HSE06-D3(BJ)//r2SCAN+rVV10 gives the reaction O-Mn(iPr-amd)* + H2O + H2O → O-Mn(OH)* + HiPr-amd + H2O (co-reactant's ligand exchange; following O-H* + Mn(iPr-amd)2 → O-Mn(iPr-amd)* + HiPr-amd; the grafted Mn is bonded to one O and one OH of the surface; iPr-amd = N,N'-diisopropylacetamidinato) on hydroxylated α-cristobalite SiO2(101) with 4.9 single silanols per nm² (1.63 nm² surface cell) (remark: r2SCAN+rVV10 missed its lab check on barriers; a barrierless path may exist; a lower path may exist) a ΔE‡ (from the adsorbed state) of 0.53 eV, a transition state energy with respect to the isolated reactants of -0.72 eV, a barrier for the back reaction of the adsorbed products of 0.65 eV and an energetic span of the reaction path, desorption included (largest rise from any state to a later one) of 2.14 eV.
r2SCAN+rVV10 predicts that the reaction O-H* + AlMe2(OiPr) → O-AlMe(OiPr)* + CH4 (first ligand exchange) on Ge(100)-(2×1) with 0.5 ML OH and 0.5 ML H, one of each per dimer, every OH on the same side of the dimer row (1.28 nm² surface cell) (remark: this method missed its lab check on barriers) has a ΔE‡ (from the adsorbed state) of 0.94 eV, a transition state energy with respect to the isolated reactants of -1.00 eV and a barrier for the back reaction of the adsorbed products of 1.28 eV.
rev-vdW-DF2//r2SCAN+rVV10 gives the etch step (*Si)3Si(OCH3) + H2O(g) → (*Si)2Si(OCH3)(OH) + *SiH (H2O breaking the Si-Si back bond) on Si(111):H (1 H per top Si) (1.15 nm² surface cell) (remark: r2SCAN+rVV10 missed its lab check on barriers) a barrier height ΔE‡ above the adsorbed pre-reaction complex of 1.85 eV, a barrier height relative to the separated reactants of 1.58 eV and a back-reaction barrier of 1.58 eV.
HSE06-D3(BJ)//r2SCAN+rVV10 with a CCSD(T) cluster correction gives the etch step (*N)SiF3 + HF(g) → *NH + SiF4(g) (HF breaking the last Si-N back bond; once the site has reacted with 2 HF) on F/NH-terminated β-Si3N4(0001) (6.0 F/nm², 6.0 NH/nm²) (1.50 nm² surface cell) (remark: r2SCAN+rVV10 missed its lab check on barriers) a barrier height ΔE‡ above the adsorbed pre-reaction complex of 1.37 eV, a barrier height relative to the separated reactants of 1.09 eV and a transition-state energy relative to the adsorbed products of 2.13 eV.